compound	system	theory	remark	M_tot per cell [μB]	maximum site-projected spin moment [μB]
2H-LiNbS₂	point defect v(Nb)⁰, 32-atom cell	PBE	doubtful	0.001	0.000